Computed values

1. monoclinic indium gallium zinc oxide (P2/m), antisite Zn on the Ga sublattice next to a W substitutional on In (ZnGa–WIn), Ga and Zn ordered in rows, charge 0, spin 1, on the In site with 6 O at a mean 2.19 Å, about Cs symmetry, nucleus: W with 6 O at 2.02 to 2.14 Å, part of the defect and with the most spin: HSE (remark: transition-metal guests' couplings missed their lab check; sensitive to the k-mesh; much of the isotropic part may be the PAW potential's error; the PAW potential made test molecules' isotropic parts too large; rough, as it's sensitive to the k-mesh; the orbital term is left out, and may be large; the isotropic part lacks core polarization; in a test radical the isotropic part was over 25% off the all-electron value) ¹⁸³W A-tensor principal component with the smallest absolute value -60.4 MHz, ¹⁸³W A-tensor principal component with the second-largest absolute value -105 MHz, largest-magnitude principal value of the ¹⁸³W hyperfine tensor -115 MHz
2. monoclinic HfO2 (P21/c), Sn on Hf's site next to W on Hf's site, charge +1, spin 1/2, about C1 symmetry, nucleus: W with 7 O at 1.93 to 2.21 Å, part of the defect and with the most spin: HSE (remark: transition-metal guests' couplings missed their lab check; much of the isotropic part may be the PAW potential's error; the PAW potential made test molecules' isotropic parts too large; the orbital term is left out, and may be large; the isotropic part lacks core polarization; in a test radical the isotropic part was over 25% off the all-electron value) ¹⁸³W A-tensor principal component with the smallest absolute value -102 MHz, ¹⁸³W A-tensor principal component with the second-largest absolute value -206 MHz, largest-magnitude principal value of the ¹⁸³W hyperfine tensor -225 MHz